Calculated properties

crystal; space group; system; theory; nearest-neighbor Sc-N distance (charge state +2) [angstrom]; Sc off-site displacement, q = +2 [angstrom]; nearest-neighbor Sc-N distance (charge state 0) [angstrom]; Sc off-site displacement, q = 0 [angstrom]; nearest-neighbor Sc-N distance (charge state -1) [angstrom]; Sc off-site displacement, q = -1 [angstrom]
Al7BN8; Cm; Sc(Al), atomically ordered alloy, substitution at the 4b Wyckoff site, 4 neighbouring N atoms, average site–N distance 1.90 Å; HSE06; 1.99; 0.58; 1.99; 0.09; 2.05; 0.15